Calculated properties

L12 VIr₃ by r2SCAN + spin-orbit coupling + Boltzmann transport (remark: the same calculation in r2SCAN missed its lab check) => intrinsic (phonon-limited) resistivity ρ at 295 K 12.5 μΩ-cm, intrinsic (phonon-limited) resistivity ρ at 373 K 16.2 μΩ-cm, intrinsic (phonon-limited) resistivity ρ at 673 K 30.6 μΩ-cm
Ca₂Pd₃Ge (space group R3̄m, no. 166) by r2SCAN + Boltzmann transport (remark: this method missed its lab check) => phonon-limited electrical resistivity along a at 295 K 17.5 μΩ-cm, ρc(295 K), phonon-limited 8.74 μΩ-cm, average electrical resistivity over crystal directions at 295 K, phonon scattering only 13.1 μΩ-cm
Li2IrIn (space group F-43m) by PBEsol + Boltzmann transport (remark: the same calculation in r2SCAN missed its lab check) => intrinsic (phonon-limited) resistivity ρ at 295 K 7.38 μΩ-cm, intrinsic (phonon-limited) resistivity ρ at 373 K 9.57 μΩ-cm, intrinsic (phonon-limited) resistivity ρ at 673 K 17.9 μΩ-cm
AuIn2 (space group Fm-3m) by r2SCAN + Boltzmann transport with electron-phonon scattering (remark: this method missed its lab check) => intrinsic (phonon-limited) resistivity ρ at 295 K 7.70 μΩ-cm, carrier mean free path of the electrons at 295 K, as the ρλ product over the electron-phonon resistivity 14.4 nm
Ta (space group Im-3m) by r2SCAN + Boltzmann transport (remark: the mean free path is too short for Boltzmann transport to be reliable) => intrinsic (phonon-limited) resistivity ρ at 295 K 13.9 μΩ-cm, intrinsic (phonon-limited) resistivity ρ at 373 K 17.8 μΩ-cm, intrinsic (phonon-limited) resistivity ρ at 673 K 32.4 μΩ-cm
stumpflite (PtSb) by r2SCAN + Boltzmann transport with electron-phonon scattering (remark: this method missed its lab check) => phonon-limited electrical resistivity along a at 295 K 16.9 μΩ-cm, ρc(295 K), phonon-limited 20.8 μΩ-cm, electron-phonon resistivity ρe-ph at 295 K (inverse of the orientationally averaged conductivity) 18.1 μΩ-cm, carrier mean free path of the electrons at 295 K, as the ρλ product over the electron-phonon resistivity 5.98 nm
hexagonal ReB₂ by RPBE + Boltzmann transport (remark: the same calculation in r2SCAN missed its lab check) => phonon-limited electrical resistivity along a at 295 K 13.1 μΩ-cm, ρc(295 K), phonon-limited 3.05 μΩ-cm, average electrical resistivity over crystal directions at 295 K, phonon scattering only 6.25 μΩ-cm
NaCl-type YP by RPBE + Boltzmann transport with electron-phonon scattering (remark: the same calculation in r2SCAN missed its lab check) => intrinsic (phonon-limited) resistivity ρ at 295 K 30.9 μΩ-cm, carrier mean free path of the electrons at 295 K, as the ρλ product over the electron-phonon resistivity 25.1 nm
Nb₂InC MAX phase by r2SCAN + Boltzmann transport with electron-phonon scattering (remark: this method missed its lab check) => phonon-limited electrical resistivity along a at 295 K 19.8 μΩ-cm, ρc(295 K), phonon-limited 39.3 μΩ-cm, electron-phonon resistivity ρe-ph at 295 K (inverse of the orientationally averaged conductivity) 23.7 μΩ-cm, carrier mean free path of the electrons at 295 K, as the ρλ product over the electron-phonon resistivity 6.10 nm
LuNi₂Ge₂ (space group I4/mmm, no. 139) by RPBE + Boltzmann transport (remark: the same calculation in r2SCAN missed its lab check) => phonon-limited electrical resistivity along a at 295 K 33.4 μΩ-cm, ρc(295 K), phonon-limited 16.9 μΩ-cm, average electrical resistivity over crystal directions at 295 K, phonon scattering only 25.2 μΩ-cm
CsCl-type CaTl (space group Pm-3m) by PBEsol + Boltzmann transport with electron-phonon scattering (remark: the same calculation in r2SCAN missed its lab check) => intrinsic (phonon-limited) resistivity ρ at 295 K 14.8 μΩ-cm, carrier mean free path of the electrons at 295 K, as the ρλ product over the electron-phonon resistivity 7.85 nm
CsCl-type YIn by r2SCAN + Boltzmann transport with electron-phonon scattering (remark: this method missed its lab check) => intrinsic (phonon-limited) resistivity ρ at 295 K 28.7 μΩ-cm, carrier mean free path of the electrons at 295 K, as the ρλ product over the electron-phonon resistivity 7.80 nm
CsCl-type OsAl by r2SCAN + Boltzmann transport with electron-phonon scattering (remark: this method missed its lab check) => intrinsic (phonon-limited) resistivity ρ at 295 K 6.47 μΩ-cm, carrier mean free path of the electrons at 295 K, as the ρλ product over the electron-phonon resistivity 8.63 nm
TiS (space group P6̄m2, no. 187) by RPBE + Boltzmann transport with electron-phonon scattering (remark: the same calculation in r2SCAN missed its lab check) => phonon-limited electrical resistivity along a at 295 K 39.6 μΩ-cm, ρc(295 K), phonon-limited 23.6 μΩ-cm, electron-phonon resistivity ρe-ph at 295 K (inverse of the orientationally averaged conductivity) 32.3 μΩ-cm, carrier mean free path of the electrons at 295 K, as the ρλ product over the electron-phonon resistivity 26.4 nm
hexagonal close-packed Os by PBEsol + Boltzmann transport => phonon-limited electrical resistivity along a at 295 K 7.81 μΩ-cm, ρc(295 K), phonon-limited 5.31 μΩ-cm, average electrical resistivity over crystal directions at 295 K, phonon scattering only 6.75 μΩ-cm
V2B3 (space group Cmcm) by RPBE + Boltzmann transport (remark: the same calculation in r2SCAN missed its lab check) => phonon-limited electrical resistivity along a at 295 K 13.5 μΩ-cm, b-axis phonon-limited resistivity at 295 K 17.1 μΩ-cm, ρc(295 K), phonon-limited 10.7 μΩ-cm, average electrical resistivity over crystal directions at 295 K, phonon scattering only 13.3 μΩ-cm
W2CoB2 (space group Immm) by r2SCAN + spin-orbit coupling + Boltzmann transport (remark: the same calculation in r2SCAN missed its lab check) => phonon-limited electrical resistivity along a at 295 K 20.5 μΩ-cm, b-axis phonon-limited resistivity at 295 K 15.7 μΩ-cm, ρc(295 K), phonon-limited 27.7 μΩ-cm, average electrical resistivity over crystal directions at 295 K, phonon scattering only 20.2 μΩ-cm
LuRu (space group Pm-3m) by RPBE + Boltzmann transport (remark: the same calculation in r2SCAN missed its lab check) => intrinsic (phonon-limited) resistivity ρ at 295 K 9.64 μΩ-cm, intrinsic (phonon-limited) resistivity ρ at 373 K 12.0 μΩ-cm, intrinsic (phonon-limited) resistivity ρ at 673 K 19.7 μΩ-cm
InNbS₂ (space group P6̄m2, no. 187) by RPBE + Boltzmann transport with electron-phonon scattering (remark: the same calculation in r2SCAN missed its lab check) => phonon-limited electrical resistivity along a at 295 K 50.7 μΩ-cm, ρc(295 K), phonon-limited 71.0 μΩ-cm, electron-phonon resistivity ρe-ph at 295 K (inverse of the orientationally averaged conductivity) 56.0 μΩ-cm, carrier mean free path of the electrons at 295 K, as the ρλ product over the electron-phonon resistivity 4.11 nm
anti-post-perovskite V₃PN by r2SCAN + Boltzmann transport (remark: this method missed its lab check; the mean free path is too short for Boltzmann transport to be reliable) => phonon-limited electrical resistivity along a at 295 K 59.9 μΩ-cm, b-axis phonon-limited resistivity at 295 K 91.8 μΩ-cm, ρc(295 K), phonon-limited 50.5 μΩ-cm, average electrical resistivity over crystal directions at 295 K, phonon scattering only 63.3 μΩ-cm
D022 TaPd₃ by PBEsol + Boltzmann transport with electron-phonon scattering (remark: the same calculation in r2SCAN missed its lab check) => phonon-limited electrical resistivity along a at 295 K 8.71 μΩ-cm, ρc(295 K), phonon-limited 11.7 μΩ-cm, electron-phonon resistivity ρe-ph at 295 K (inverse of the orientationally averaged conductivity) 9.51 μΩ-cm, carrier mean free path of the electrons at 295 K, as the ρλ product over the electron-phonon resistivity 15.6 nm